Simulation summary

Formula	Symmetry	System	Method	Remark	Result
HfO2 (hafnia)	Pca21	complex formed by a Ta atom occupying a Hf lattice site and a Zr atom occupying a Hf lattice site (TaHf–ZrHf), charge 0, spin 1/2, about C1 symmetry, nucleus: Hf with 7 O at 2.04 to 2.24 Å, 3.5 Å from the atom with the most spin	HSE06 hybrid DFT	the electron may be partly the host's own	net spin on the atom (in its Voronoi cell) 0.003 electrons; net d spin on the atom (in its PAW sphere) 0.002 electrons
ordered Hf0.5Zr0.5O2	Pc	complex formed by a W atom occupying a Hf lattice site and the Hf vacancy (WHf–VHf), polar orthorhombic phase, Hf and Zr in alternate (001) planes, charge -3, spin 1/2, about C1 symmetry, nucleus: Zr with 7 O at 2.03 to 2.26 Å, 3.42 Å from the atom with the most spin	HSE06 hybrid DFT	-	net spin on the atom (in its Voronoi cell) 0.007 electrons; net s spin on the atom (in its PAW sphere) 0.002 electrons; net d spin on the atom (in its PAW sphere) 0.005 electrons
4H-silicon carbide	-	complex formed by a Be atom occupying a Si lattice site and a P atom occupying a C lattice site (BeSi–PC), 4H polytype, charge 0, spin 1/2, on the hexagonal site of Si and the quasi-cubic site of C, about C1 symmetry, nucleus: P with 1 Be at 2.12 Å and 3 Si at 2.16 to 2.17 Å, part of the defect and with the most spin	PBEsol on HSE06 geometries	-	net spin on the atom (in its Voronoi cell) 0.182 electrons